First-principles data

Formula, Symmetry, System, Functional, ΔHf (EF = E_VBM + Eg/2) [eV]
tetragonal MgCd4S5, I-4, "Cd-on-Mg antisite defect, in the growth limit that most favours this defect", r2SCAN+rVV10 with HSE06 band edges, -0.05